{"compound": "In in place of one Ti atom 0.2 Å below the Si/Ti-terminated Ti5Si3(0001) surface", "method": "BEEF-vdW on rescaled rev-vdW-DF2 geometries", "remark": "the same calculation in rev-vdW-DF2 missed its lab check on pure metals", "ΔE_sub (In from InH3(g) − 3/2 H2(g), Ti to Ti(s)) [eV]": -1.70, "E_seg (vs. equivalent site 5.1 Å deep, negative when this site is preferred) [eV]": -1.63}
{"compound": "substitutional H at the Si site 3.4 Å below the Si/Ti-terminated TiSi(210) surface", "system": "axes b < c < a, H sits at the side of the vacancy, whose formation is included", "method": "r2SCAN+rVV10 on rescaled rev-vdW-DF2 geometries", "remark": "the same calculation in rev-vdW-DF2 missed its lab check on pure metals", "ΔE_sub for H replacing Si, gas-phase ½ H2 and solid Si references [eV]": 1.88, "E_seg (vs. equivalent site 5.0 Å deep, negative when this site is preferred) [eV]": -0.06}
{"compound": "Mo in place of one Co atom in the top plane of the Co/Si-terminated CoSi2(110) surface", "method": "BEEF-vdW on rescaled rev-vdW-DF2 geometries", "remark": "the same calculation in rev-vdW-DF2 missed its lab check on pure metals", "substitution energy of Mo for Co relative to solid Mo and ferromagnetic bulk Co [eV]": 1.21}
{"compound": "La on Ta's site in amorphous Ta4N", "system": "mean over sites", "method": "RPBE on r2SCAN geometries", "remark": "not checked against measurements; a learned potential made the glass", "substitution energy relative to bulk La and bulk Ta [eV]": 2.28}
{"compound": "one scandium atom incorporated substitutionally on the silicon sublattice of tetragonal MoSi2 at 2.3 Å below the Mo/Si-terminated (110) surface", "method": "rev-vdW-DF2", "remark": "this method missed its lab check on pure metals", "reaction energy ΔE for host + Sc(s) → Sc-substituted host + Si(s) [eV]": 0.98, "E_seg (vs. equivalent site 4.5 Å deep, negative when this site is preferred) [eV]": -0.08}
{"compound": "one Pd atom filling a single Co vacancy 4.1 Å beneath the Al/Co-terminated (110) facet of CoAl", "method": "RPBE on rescaled rev-vdW-DF2 geometries", "remark": "the same calculation in rev-vdW-DF2 missed its lab check on pure metals", "substitution energy of Pd for Co relative to solid Pd and ferromagnetic bulk Co [eV]": -0.18}
{"compound": "substitutional vanadium on an tungsten site in a-W36Si14N50", "system": "mean over sites", "method": "PBEsol on r2SCAN geometries", "remark": "not checked against measurements; a learned potential made the glass", "substitution energy relative to bulk V and bulk W [eV]": -1.21}
{"compound": "amorphous Ni50Zr50 with one Ni atom replaced by Na", "system": "mean over sites", "method": "RPBE on r2SCAN geometries", "remark": "not checked against measurements; a learned potential made the glass; only 2 sites gave a value", "substitution energy relative to bulk Na and bulk Ni [eV]": 3.30}
{"compound": "Nb substituting for one Al atom in the outermost atomic layer of Al-terminated θ-CuAl2(001)", "system": "Nb relaxes off the site", "method": "r2SCAN+rVV10 on rescaled rev-vdW-DF2 geometries", "remark": "the same calculation in rev-vdW-DF2 missed its lab check on pure metals", "reaction energy ΔE for host + Nb(s) → Nb-substituted host + Al(s) [eV]": 0.64, "E_seg (vs. equivalent site 4.7 Å deep, negative when this site is preferred) [eV]": 0.53}
{"compound": "single I-for-Ta substitution 3.3 Å deep in the N-terminated ε-TaN(10-11) slab", "method": "BEEF-vdW on rescaled rev-vdW-DF2 geometries", "remark": "the same calculation in rev-vdW-DF2 missed its lab check on pure metals", "substitutional formation energy E_f (μ_I from gaseous HI minus 1/2 H2, μ_Ta from bulk solid Ta) [eV]": 7.57}
{"compound": "Rh in place of one Ti atom in the top plane of the Si/Ti-terminated C54-TiSi2(131) surface", "system": "axes a < b < c", "method": "r2SCAN+rVV10 on rescaled rev-vdW-DF2 geometries", "remark": "the same calculation in rev-vdW-DF2 missed its lab check on pure metals", "reaction energy ΔE for host + Rh(s) → Rh-substituted host + Ti(s) [eV]": -0.90, "E_seg (vs. equivalent site 4.6 Å deep, negative when this site is preferred) [eV]": -1.31}
{"compound": "one Al atom filling a monovacancy 4.6 Å beneath the W(100) surface", "method": "r2SCAN+rVV10 on rescaled rev-vdW-DF2 geometries", "remark": "the same calculation in rev-vdW-DF2 missed its lab check on pure metals", "reaction energy ΔE for host + Al(s) → Al-substituted host + W(s) [eV]": 0.46}
{"compound": "amorphous Ru50Ti50 with one Ru atom replaced by K", "system": "mean over sites", "method": "PBEsol on r2SCAN geometries", "remark": "not checked against measurements; a learned potential made the glass", "substitution energy relative to bulk K and bulk Ru [eV]": 4.81}
{"compound": "Hf on Ta's site in amorphous TaC", "system": "mean over sites", "method": "RPBE on r2SCAN geometries", "remark": "not checked against measurements; a learned potential made the glass", "substitution energy relative to bulk Hf and bulk Ta [eV]": -0.52}
{"compound": "Al-terminated Al3Ti(110) slab with Pd substituted at one Al site 4.0 Å below the surface", "method": "RPBE on rescaled rev-vdW-DF2 geometries", "remark": "the same calculation in rev-vdW-DF2 missed its lab check on pure metals", "reaction energy ΔE for host + Pd(s) → Pd-substituted host + Al(s) [eV]": 0.45}
{"compound": "iridium substituting for a single rhodium atom 3.3 Å beneath the silicon-terminated (011) surface of RhSi in the MnP structure", "system": "axes b < a < c", "method": "rev-vdW-DF2", "remark": "this method missed its lab check on pure metals", "reaction energy ΔE for host + Ir(s) → Ir-substituted host + Rh(s) [eV]": 0.27}
{"compound": "amorphous Ru70Ta30 with one Ru atom replaced by Sb", "system": "mean over sites", "method": "DFT (r2SCAN)", "remark": "not checked against measurements; a learned potential made the glass", "substitution energy relative to bulk Sb and bulk Ru [eV]": 0.55}
{"compound": "one hafnium atom replacing a host atom 3.4 Å beneath the (100) face of ferromagnetic nickel", "method": "BEEF-vdW on rescaled rev-vdW-DF2 geometries", "remark": "the same calculation in rev-vdW-DF2 missed its lab check on pure metals", "substitution energy of Hf for Ni relative to solid Hf and ferromagnetic bulk Ni [eV]": -1.20, "E_seg (vs. equivalent site 5.2 Å deep, negative when this site is preferred) [eV]": 0.00}
{"compound": "amorphous Ru46W28N26 with one Ru atom replaced by Ti", "system": "mean over sites", "method": "DFT (r2SCAN)", "remark": "not checked against measurements; a learned potential made the glass; only 2 sites gave a value", "substitution energy relative to bulk Ti and bulk Ru [eV]": -2.08}
{"compound": "amorphous TaC with one Ta atom replaced by Ge", "system": "mean over sites", "method": "RPBE on r2SCAN geometries", "remark": "not checked against measurements; a learned potential made the glass", "substitution energy relative to bulk Ge and bulk Ta [eV]": 3.35}
{"compound": "P_Si defect 5.4 Å beneath the Sc-terminated (010) surface of ScSi", "system": "axes c < a < b", "method": "RPBE on rescaled rev-vdW-DF2 geometries", "remark": "the same calculation in rev-vdW-DF2 missed its lab check on pure metals; run without spin, though it may be magnetic", "ΔE_sub (P from PH3(g) − 3/2 H2(g), Si to Si(s)) [eV]": -0.39}
{"compound": "amorphous Ta40W35Si25 with one W atom replaced by Bi", "system": "mean over sites", "method": "PBEsol on r2SCAN geometries", "remark": "not checked against measurements; a learned potential made the glass; only 2 sites gave a value", "substitution energy relative to bulk Bi and bulk W [eV]": 2.67}
{"compound": "Zr on Ru's site in amorphous Ru72B28", "system": "mean over sites", "method": "RPBE on r2SCAN geometries", "remark": "not checked against measurements; a learned potential made the glass", "substitution energy relative to bulk Zr and bulk Ru [eV]": -1.03}
{"compound": "Al-terminated Al3Ta(110) slab with Sc substituted at one Al site 5.3 Å below the surface", "method": "r2SCAN+rVV10 on rescaled rev-vdW-DF2 geometries", "remark": "the same calculation in rev-vdW-DF2 missed its lab check on pure metals", "reaction energy ΔE for host + Sc(s) → Sc-substituted host + Al(s) [eV]": 1.19}